Computed values

Calculations on IrPtO4 (space group I41md) with r2SCAN yield a mean Pt Bader volume of 12.3 Å^3, a mean Ir Bader volume of 12.0 Å^3 and a mean O Bader volume of 10.1 Å^3.
Calculations on AgInAlSe4 (space group I-4) with r2SCAN+rVV10 yield a mean Ag Bader volume of 22.3 Å^3, a mean In Bader volume of 20.8 Å^3, a mean Al Bader volume of 6.5 Å^3 and a mean Se Bader volume of 33.3 Å^3.
Calculations on WHgCl6 (space group C2/m) with r2SCAN+U+rVV10 yield a mean Hg Bader volume of 22.5 Å^3, a mean W Bader volume of 12.6 Å^3 and a mean Cl Bader volume of 28.9 Å^3.
Calculations on Pt4PdSr2Ge3 (space group P-4m2) with r2SCAN yield a mean Sr Bader volume of 17.4 Å^3, a mean Pd Bader volume of 18.7 Å^3, a mean Pt Bader volume of 23.7 Å^3 and a mean Ge Bader volume of 16.2 Å^3.
With r2SCAN+rVV10, we obtain for C15H13MnN2O4 (space group P-1) a mean N Bader volume of 11.9 Å^3, a mean H Bader volume of 6.2 Å^3, a mean Mn Bader volume of 8.0 Å^3, a mean C Bader volume of 10.1 Å^3 and a mean O Bader volume of 17.7 Å^3.
Calculations on Sr2InGaO5 (space group Cmc21) with r2SCAN yield a mean Sr Bader volume of 15.7 Å^3, a mean In Bader volume of 12.1 Å^3, a mean Ga Bader volume of 8.7 Å^3 and a mean O Bader volume of 14.1 Å^3.
Calculations on CaLa2Ag3 (space group P4/mmm) with r2SCAN yield a mean Ca Bader volume of 15.4 Å^3, a mean La Bader volume of 24.8 Å^3 and a mean Ag Bader volume of 32.1 Å^3.
Calculations on Hf2AgGa3 (space group Cm) with r2SCAN yield a mean Hf Bader volume of 15.8 Å^3, a mean Ag Bader volume of 19.7 Å^3 and a mean Ga Bader volume of 17.8 Å^3.
With r2SCAN+rVV10, we obtain for C10H9CuN3O6PV (space group P-1) a mean H Bader volume of 5.5 Å^3.
Calculations on Mg2Cu3In3 (space group P63/mcm) with r2SCAN yield a mean Mg Bader volume of 6.2 Å^3, a mean Cu Bader volume of 21.0 Å^3 and a mean In Bader volume of 24.2 Å^3.
Calculations on Ti2Ta3Mo4 (space group P-3m1) with r2SCAN yield a mean Ti Bader volume of 10.3 Å^3, a mean Ta Bader volume of 17.2 Å^3 and a mean Mo Bader volume of 19.0 Å^3.
With r2SCAN, we obtain for NbTa14Ti (space group Cmmm) a mean Ti Bader volume of 11.2 Å^3, a mean Ta Bader volume of 18.5 Å^3 and a mean Nb Bader volume of 17.4 Å^3.
Calculations on Au3Pd2Mg2 (space group C2/m) with r2SCAN yield a mean Mg Bader volume of 5.6 Å^3, a mean Pd Bader volume of 18.8 Å^3 and a mean Au Bader volume of 22.3 Å^3.
Calculations on Al8Ag3Ca3 (space group Immm) with r2SCAN yield a mean Ca Bader volume of 14.2 Å^3, a mean Ag Bader volume of 25.2 Å^3 and a mean Al Bader volume of 20.5 Å^3.
Calculations on C14H13NO4 (space group Pc) with r2SCAN+rVV10 yield a mean C Bader volume of 9.3 Å^3, a mean H Bader volume of 6.2 Å^3, a mean O Bader volume of 17.0 Å^3 and a mean N Bader volume of 11.3 Å^3.
Calculations on C7H6F2 (space group P21/c) with r2SCAN+rVV10 yield a mean C Bader volume of 10.3 Å^3, a mean H Bader volume of 6.2 Å^3 and a mean F Bader volume of 15.7 Å^3.